Simulation summary

Q: What does HSE06 hybrid DFT give for the (001) surface of Er2Cu2O5 [Pna21] (ending in half a plane of O over Cu, from the bulk band edges) (remark: 4f levels left out)?
A: The valence band maximum below the vacuum level is 6.8 eV.

Q: What does r2SCAN meta-GGA give for the (001) surface of InGa7N8 [Cm] (ending in Ga2N2 over InGaN2, from the bulk band edges)?
A: The valence band maximum below the vacuum level is 6.2 eV.

Task: estimate the HSE06 hybrid DFT result for the (010) surface of C18H12CuKN2O2 [P-1] (ending in H over H (out of CH), half a plane of H, C, half a plane of C, C (out of C2H), half a plane of C, half a plane of C, H, CH (out of C2H), half a plane of C, H, N, half a plane of H, C (out of CH), H, 2 C, C and H, from the bulk band edges).
Answer: valence band maximum below the vacuum level 4.2 eV

Q: What does HSE06 hybrid DFT give for the (10-10) surface of MgZn7O8 [P3m1] (ending in Zn2O2 over MgZnO2, from the bulk band edges)?
A: The valence band maximum below the vacuum level is 7.1 eV.